DFT results

densified amorphous SiO2, one HF molecule, at one cell's bottleneck, in a ring of 9 Si and 9 O atoms, centred 1.9 Å from the nearest atom of the undisturbed glass, closest contact H to O 1.55 Å; PBE0-D3(BJ) on r2SCAN+rVV10 geometries (remark: not checked against measurements; the glass is a bond-switching model; a lower path may be missing); ETS − E_gas for permeation (TS: highest point of the easiest path through the glass, gas: free-gas reference state): 0.69 eV; migration barrier from the lowest-energy site to the highest saddle point on the most favorable path through the glass: 0.99 eV
H₁₂Si₁₀₈ model of a-Si:H with 10% H, one NH3 molecule, at one cell's bottleneck, in a ring of 16 Si atoms, centred 0.81 Å from the nearest atom of the undisturbed glass, closest contact H to H 1.64 Å; r2SCAN on r2SCAN+rVV10 geometries (remark: not checked against measurements; a learned potential made the glass; for the intact gas, which may also react with the glass); ETS − E_gas for permeation (TS: highest point of the easiest path through the glass, gas: free-gas reference state): 1.30 eV; migration barrier from the lowest-energy site to the highest saddle point on the most favorable path through the glass: 2.27 eV
amorphous GeSe₂ network, one CO molecule, closest guest–host pair O···Se at 2.93 Å, in one cell's bottleneck centred 1.98 Å from the nearest atom of the glass without the guest; PBE0-D3(BJ) on r2SCAN+rVV10 geometries (remark: not checked against measurements; a learned potential made the glass); ETS − E_gas for permeation (TS: highest point of the easiest path through the glass, gas: free-gas reference state): 0.52 eV; migration barrier from the lowest-energy site to the highest saddle point on the most favorable path through the glass: 0.76 eV
amorphous LaAlO₃ network, one H2O molecule; PBE0-D3(BJ) on r2SCAN+rVV10 geometries (remark: not checked against measurements; a learned potential made the glass; for the intact gas, which may also react with the glass; may be too low, as a cell with no path isn't counted; in some cells the gas reacts beyond the saddle, or one of the path's saddles is unconfirmed, so the barrier may be too low, or a lower path may be missing); barrier to permeation (highest point of the easiest path through the glass, relative to the free gas, median from one cell): 1.56 eV; barrier to diffusion (highest point of the easiest path through the glass, relative to the lowest site, median from one cell): 2.68 eV
amorphous SiOₓ with x = 1.75 (modelled as Si40O70), one He atom, at one cell's bottleneck, in a ring of 7 Si and 7 O atoms, centred 2.07 Å from the nearest atom of the undisturbed glass, closest contact He to O 2.28 Å; rev-vdW-DF2 on r2SCAN+rVV10 geometries (remark: not checked against measurements; the glass is a bond-switching model); ETS − E_gas for permeation (TS: highest point of the easiest path through the glass, gas: free-gas reference state): 0.46 eV
amorphous GeS₂ network, one CO molecule, closest guest–host pair C···S at 2.91 Å, in one cell's bottleneck centred 2.52 Å from the nearest atom of the glass without the guest; rev-vdW-DF2 on r2SCAN+rVV10 geometries (remark: not checked against measurements; a learned potential made the glass; one of the path's saddles is unconfirmed, so the barrier may be too low); ETS − E_gas for permeation (TS: highest point of the easiest path through the glass, gas: free-gas reference state): 0.40 eV; migration barrier from the lowest-energy site to the highest saddle point on the most favorable path through the glass: 0.68 eV
Si-rich hydrogenated amorphous silicon nitride (a-SiN:H, 13 at.% H, Si₅₂N₅₆H₁₆ supercell), one Ar atom; r2SCAN+rVV10 (remark: not checked against measurements; the glass is a bond-switching model); median percolation barrier for permeation through 5 glass cells, each measured from the free gas: 5.41 eV; gas permeation activation barrier with zero-point vibrational energy (free gas to the highest point on the easiest path through the amorphous matrix, median for 5 cells): 5.45 eV; energy barrier for diffusion along the easiest path through the glass (highest point minus lowest-energy site, median of 5 supercells): 5.09 eV; zero-point-corrected migration barrier (maximum along the most favorable pathway through the glass, referenced to the deepest site, median of 5 simulation cells): 5.11 eV
amorphous TiSi₂O₆ network, one Ar atom, at one cell's bottleneck, in a ring of 2 Ti, 4 Si and 6 O atoms, centred 1.86 Å from the nearest atom of the undisturbed glass, closest contact Ar to O 2.66 Å; r2SCAN on r2SCAN+rVV10 geometries (remark: not checked against measurements; a learned potential made the glass); ETS − E_gas for permeation (TS: highest point of the easiest path through the glass, gas: free-gas reference state): 1.56 eV; migration barrier from the lowest-energy site to the highest saddle point on the most favorable path through the glass: 1.61 eV
amorphous Ta3N5, one He atom, at one cell's bottleneck, in a ring of 5 Ta and 5 N atoms, centred 1.91 Å from the nearest atom of the undisturbed glass, closest contact He to Ta 2.10 Å; rev-vdW-DF2 on r2SCAN+rVV10 geometries (remark: not checked against measurements; a learned potential made the glass; bonds of the glass change); ETS − E_gas for permeation (TS: highest point of the easiest path through the glass, gas: free-gas reference state): 1.65 eV; migration barrier from the lowest-energy site to the highest saddle point on the most favorable path through the glass: 1.65 eV
amorphous MgSiO₃ network, one Kr atom, at one cell's bottleneck, in a ring of 3 Mg, 2 Si and 5 O atoms, centred 1.49 Å from the nearest atom of the undisturbed glass, closest contact Kr to O 2.55 Å; r2SCAN+rVV10 (remark: not checked against measurements; a learned potential made the glass; bonds of the glass change; one of the path's saddles is unconfirmed, so the barrier may be too low; a lower path may be missing); ETS − E_gas for permeation (TS: highest point of the easiest path through the glass, gas: free-gas reference state): 4.40 eV; migration barrier from the lowest-energy site to the highest saddle point on the most favorable path through the glass: 3.77 eV; ZPVE contribution to the permeation energy barrier: 0.03 eV
amorphous Y2Si2O7, one triplet O2 molecule, at one cell's bottleneck, centred 1.76 Å from the nearest atom of the undisturbed glass, closest contact O to O 2.29 Å; r2SCAN on r2SCAN+rVV10 geometries (remark: not checked against measurements; a learned potential made the glass; the search can miss sites where the gas takes an electron or reacts; what the saddle joins is unconfirmed; the top is approximate, as no saddle converged); ETS − E_gas for permeation (TS: highest point of the easiest path through the glass, gas: free-gas reference state): 2.24 eV; migration barrier from the lowest-energy site to the highest saddle point on the most favorable path through the glass: 1.97 eV
SiOₓ (amorphous, x = 1.5, cell formula Si₄₄O₆₆), one N2 molecule, at one cell's bottleneck, in a ring of 10 Si and 9 O atoms, centred 2.48 Å from the nearest atom of the undisturbed glass, closest contact N to O 2.71 Å; r2SCAN+rVV10 (remark: not checked against measurements; the glass is a bond-switching model); ETS − E_gas for permeation (TS: highest point of the easiest path through the glass, gas: free-gas reference state): 0.14 eV; migration barrier from the lowest-energy site to the highest saddle point on the most favorable path through the glass: 0.41 eV; ZPVE contribution to the permeation energy barrier: 0.04 eV
amorphous CaMgSi₂O₆ network, one Ar atom, at one cell's bottleneck, in a ring of 1 Ca, 2 Mg, 3 Si and 6 O atoms, centred 1.97 Å from the nearest atom of the undisturbed glass, closest contact Ar to O 2.52 Å; r2SCAN+rVV10 (remark: not checked against measurements; a learned potential made the glass; bonds of the glass change); ETS − E_gas for permeation (TS: highest point of the easiest path through the glass, gas: free-gas reference state): 2.41 eV; migration barrier from the lowest-energy site to the highest saddle point on the most favorable path through the glass: 2.60 eV; ZPVE contribution to the permeation energy barrier: 0.03 eV
amorphous InGaZnO₄ network, one Ne atom; rev-vdW-DF2 on r2SCAN+rVV10 geometries (remark: not checked against measurements; a learned potential made the glass; in some cells a lower path may be missing, or the top is approximate, as no saddle converged); median percolation barrier for permeation through 5 glass cells, each measured from the free gas: 2.61 eV; energy barrier for diffusion along the easiest path through the glass (highest point minus lowest-energy site, median of 5 supercells): 1.95 eV
amorphous Sc2O3, one Ar atom, at one cell's bottleneck, in a ring of 4 Sc and 4 O atoms, centred 1.98 Å from the nearest atom of the undisturbed glass, closest contact Ar to O 2.38 Å; r2SCAN on r2SCAN+rVV10 geometries (remark: not checked against measurements; a learned potential made the glass; bonds of the glass change; a lower path may be missing); ETS − E_gas for permeation (TS: highest point of the easiest path through the glass, gas: free-gas reference state): 5.52 eV; migration barrier from the lowest-energy site to the highest saddle point on the most favorable path through the glass: 3.28 eV
amorphous TiO2, one N2 molecule, at one cell's bottleneck, centred 1.57 Å from the nearest atom of the undisturbed glass, closest contact N to O 2.17 Å; rev-vdW-DF2 on r2SCAN+rVV10 geometries (remark: not checked against measurements; a learned potential made the glass; bonds of the glass change; the gas only turns or shifts at the saddle; the barrier is only a lower bound for its path; a lower path may be missing); ETS − E_gas for permeation (TS: highest point of the easiest path through the glass, gas: free-gas reference state): 4.28 eV; migration barrier from the lowest-energy site to the highest saddle point on the most favorable path through the glass: 3.31 eV
hydrogenated a-SiC containing 42 atom % H (Si₄₀C₄₄H₆₀ supercell), one HCl molecule, at one cell's bottleneck, in a ring of 9 Si and 9 C atoms, centred 1.63 Å from the nearest atom of the undisturbed glass, closest contact H to H 1.46 Å; rev-vdW-DF2 on r2SCAN+rVV10 geometries (remark: not checked against measurements; the glass is a bond-switching model; for the intact gas, which may also react with the glass); ETS − E_gas for permeation (TS: highest point of the easiest path through the glass, gas: free-gas reference state): 2.14 eV; migration barrier from the lowest-energy site to the highest saddle point on the most favorable path through the glass: 2.67 eV
amorphous GeSe, one H2O molecule; r2SCAN on r2SCAN+rVV10 geometries (remark: not checked against measurements; a learned potential made the glass; in some cells a lower path may be missing, or what the saddle joins is unconfirmed, or the barrier is only a lower bound for its path); median percolation barrier for permeation through 5 glass cells, each measured from the free gas: 0.81 eV; energy barrier for diffusion along the easiest path through the glass (highest point minus lowest-energy site, median of 5 supercells): 1.09 eV
amorphous Zr2Al2O7, one Kr atom, at one cell's bottleneck, centred 0.98 Å from the nearest atom of the undisturbed glass, closest contact Kr to O 2.47 Å; rev-vdW-DF2 on r2SCAN+rVV10 geometries (remark: not checked against measurements; a learned potential made the glass; bonds of the glass change; what the saddle joins is unconfirmed; the barrier is only a lower bound for its path; a lower path may be missing); ETS − E_gas for permeation (TS: highest point of the easiest path through the glass, gas: free-gas reference state): 5.75 eV; migration barrier from the lowest-energy site to the highest saddle point on the most favorable path through the glass: 3.72 eV
amorphous La₂Si₂O₇ network, one H2 molecule; rev-vdW-DF2 on r2SCAN+rVV10 geometries (remark: not checked against measurements; a learned potential made the glass; in some cells a lower path may be missing, or the barrier is only a lower bound for its path, or a structure isn't fully relaxed, or the top is approximate, as no saddle converged); median percolation barrier for permeation through 5 glass cells, each measured from the free gas: 1.06 eV; energy barrier for diffusion along the easiest path through the glass (highest point minus lowest-energy site, median of 5 supercells): 1.10 eV
amorphous As₂Se₃ network, one H2 molecule, closest guest–host pair H···Se at 2.46 Å, in one cell's bottleneck centred 2.39 Å from the nearest atom of the glass without the guest; PBE0-D3(BJ) on r2SCAN+rVV10 geometries (remark: not checked against measurements; a learned potential made the glass; a lower path may be missing; the top is approximate, as no saddle converged); ETS − E_gas for permeation (TS: highest point of the easiest path through the glass, gas: free-gas reference state): 0.29 eV; migration barrier from the lowest-energy site to the highest saddle point on the most favorable path through the glass: 0.45 eV
amorphous SiBCN with 8% H (modelled as Si28B24N54C8H10), one NO molecule, at one cell's bottleneck, centred 1.73 Å from the nearest atom of the undisturbed glass, closest contact O to H 2.03 Å; r2SCAN on r2SCAN+rVV10 geometries (remark: not checked against measurements; the glass is a bond-switching model; the search can miss sites where the gas takes an electron or reacts; for the intact gas, which may also react with the glass; what the saddle joins is unconfirmed; the barrier is only a lower bound for its path; the top is approximate, as no saddle converged); ETS − E_gas for permeation (TS: highest point of the easiest path through the glass, gas: free-gas reference state): 0.38 eV; migration barrier from the lowest-energy site to the highest saddle point on the most favorable path through the glass: 0.60 eV
amorphous ZrSiO4, one H2O molecule, at one cell's bottleneck, in a ring of 2 Zr, 4 Si and 6 O atoms, centred 2.05 Å from the nearest atom of the undisturbed glass, closest contact H to O 1.90 Å; PBE0-D3(BJ) on r2SCAN+rVV10 geometries (remark: not checked against measurements; a learned potential made the glass; bonds of the glass change; for the intact gas, which may also react with the glass; one of the path's saddles is unconfirmed, so the barrier may be too low; a lower path may be missing); ETS − E_gas for permeation (TS: highest point of the easiest path through the glass, gas: free-gas reference state): 0.39 eV; migration barrier from the lowest-energy site to the highest saddle point on the most favorable path through the glass: 1.51 eV
amorphous Y₂O₃ network, one N2 molecule, at one cell's bottleneck, in a ring of 4 Y and 4 O atoms, centred 1.33 Å from the nearest atom of the undisturbed glass, closest contact N to O 2.00 Å; r2SCAN on r2SCAN+rVV10 geometries (remark: not checked against measurements; a learned potential made the glass; bonds of the glass change; the gas is partly an ion, which semilocal DFT favours; a lower path may be missing); ETS − E_gas for permeation (TS: highest point of the easiest path through the glass, gas: free-gas reference state): 3.89 eV